Computed values

SiH2SiH2 adsorbed on Si-terminated C54-TiSi2(111); optB88-vdW//rev-vdW-DF2 (remark: the same calculation in rev-vdW-DF2 missed its lab check); ΔE_f [SiH4(g)/H2(g) reference] -0.42 eV
isolated Bi atom on defective free-standing ML GaS (one V_S, upper face), at the transition state for passing through; r2SCAN+rVV10; Δz from the sheet mid-plane (positive upward) -0.60 Å; QTAIM charge of Bi 0.76 e; μ_Bi (Hirshfeld) 0.27 Bohr magnetons; total spin moment M_tot 1 Bohr magnetons; minimum Bi–S distance 2.60 Å; minimum Bi–Ga distance 2.63 Å